Q: What does vdW-DF3-opt2 give for Y5ScIn2N2 in #139 (remark: doubtful: it includes the strain energy of another functional's geometry)?
A: The mixing energy relative to Sc3InN and Y3InN in the Pm-3m structure is 13.45 meV/atom.

Q: What does vdW-DF3-opt2 give for YSc2InN in #123 (remark: doubtful: it includes the strain energy of another functional's geometry)?
A: The mixing energy relative to Sc3InN and Y3InN in the Pm-3m structure is 28.87 meV/atom.

Q: What does HSE06 give for Y2ScInN in #123 (remark: doubtful: it includes the strain energy of another functional's geometry)?
A: The mixing energy relative to Sc3InN and Y3InN in the Pm-3m structure is 22.71 meV/atom.